DFT-HSE06 predicts that Ca2MgSb2 (Pnma) has a calculated E<sub>gap</sub> of 1.01 eV.

DFT-r2SCAN gives tetragonal intermetallic VAu<sub>4</sub> (I4/m) a calculated E<sub>gap</sub> of 0.00 eV.